{"compound": "HfZr₂S₃Te₃", "space_group": "P1", "system": "isolated sheet, N = 3 layers", "method": "HSE06+D3(BJ)", "ionization energy [eV]": 5.18}
{"compound": "CdZn4S3Te2", "space_group": "Imm2", "system": "(010) surface, 8.1 Å film", "method": "HISS+SOC", "ionization energy [eV]": 5.55}
{"compound": "YI₃ (yttrium iodide)", "system": "neutral I vacancy defect (2-fold site) in a sheet, 32-atom supercell", "method": "HSE06", "remark": "doubtful", "ionization energy [eV]": 4.47}
{"compound": "InAlS3", "system": "sheet", "method": "HSE06", "ionization energy [eV]": 7.59}
{"compound": "Cs₂LaAgI₆ (cesium lanthanum silver iodide)", "space_group": "P3̄m1", "system": "(101̄0) surface, 21.7 Å thick layer", "method": "r2SCAN", "ionization energy [eV]": 5.30}
{"compound": "KAuTe₂ (potassium gold telluride)", "space_group": "P4/mbm", "system": "(1 0 0) surface, 12.1 Å thick layer", "method": "r2SCAN", "ionization energy [eV]": 5.29}
{"compound": "MgHg₃Te₄ (magnesium mercury telluride)", "space_group": "R3m", "system": "(112̄0) surface, 11.5 Å thick layer", "method": "HSEsol", "ionization energy [eV]": 5.52}
{"compound": "PbCd₃S₄ (lead cadmium sulfide)", "space_group": "Cm", "system": "(0 1 0) surface, 8.4 Å thick layer", "method": "HISS+SOC", "ionization energy [eV]": 5.96}
{"compound": "InGaSb₂ (indium gallium antimonide)", "space_group": "I4̄2d", "system": "(1 1 0) surface, 8.9 Å thick layer", "method": "HSE06", "ionization energy [eV]": 4.91}
{"compound": "(1 1 0) In₂TeS surface", "space_group": "Pmn2₁", "system": "15.6 Å thick layer", "method": "r2SCAN", "ionization energy [eV]": 5.44}
{"compound": "(1 0 0) Cs₂PbCl₂At₂ surface", "space_group": "I4/mmm", "system": "14.1 Å thick layer", "method": "r2SCAN", "ionization energy [eV]": 5.24}
{"compound": "Cr2InCl6", "space_group": "P-31m", "system": "(11-20) surface, 12.4 Å film", "method": "r2SCAN", "ionization energy [eV]": 5.87}
{"compound": "(1 1 0) BaAg₂SiSe₂Te₂ surface", "space_group": "Fmm2", "system": "14.5 Å thick layer", "method": "rMS-RPBEl", "ionization energy [eV]": 4.90}
{"compound": "PdN₂O₆", "space_group": "P2₁/c", "system": "isolated sheet, 1L", "method": "HISS", "ionization energy [eV]": 9.17}
{"compound": "Cs2CaCl2I2", "space_group": "I4/mmm", "system": "(100) surface, 10.8 Å film", "method": "GAM", "ionization energy [eV]": 5.28}
{"compound": "(1 1 0) ZrNH surface", "space_group": "F4̄3m", "system": "7.0 Å thick layer", "method": "r2SCAN", "ionization energy [eV]": 4.51}